| crystal | symmetry | system | functional | result |
|---|---|---|---|---|
| MgCuSnS₄ | Imma, No. 74 | zinc substitutional on magnesium, on 1 of 4 sublattice sites | WC | density of states within about 0.4 eV of the Fermi level 0.624 states/eV per atom |
| ordered PtS₀.₇₅Te₁.₂₅ | P3m1, No. 156 | neutral sulfur vacancy (site 2 of 3), 36 atoms per supercell | optB88-vdW | density of states within about 0.4 eV of the Fermi level 0.388 states/eV per atom |
| LaSc₂Ni | P4/mmm, No. 123 | manganese substitutional on nickel, on 1 of 8 sublattice sites | AM05 | density of states within about 0.4 eV of the Fermi level 1.232 states/eV per atom |
| WCrFeAl | F-43m | - | BEEF-vdW | density of states within about 0.4 eV of the Fermi level 0.922 states/eV per atom; spin polarisation near the Fermi level -51.53 %; largest spin moment on one atom 0.700 μB |